zinc-blende GeSi (F-43m), Ga on Si's site, ordered model, charge -1 / hybrid DFT (HSE06) / distance between Ga and its 4 nearest Ge neighbours: 2.42 angstrom / spring constant along the Ga–Ge axis for each of the 4 nearest Ge atoms: 7.3 eV/Å²